r²SCAN gives orthorhombic V6MnRh (Amm2, orthorhombic) a mean spins with what they induce (Mn) of 1.12 μB.

r²SCAN gives monoclinic V2MoSe6 (C2/m, monoclinic) a mean spins with what they induce (V) of 0.55 μB.

r2SCAN+U gives MnTi2O4 (I41/a) a mean spins with what they induce (Mn) of 5 μB and a mean spins with what they induce (Ti) of 1 μB.

r²SCAN predicts that tetragonal Ba3MnTa4O15 (P4/mbm, tetragonal) has a mean spins with what they induce (Mn) of 2.93 μB.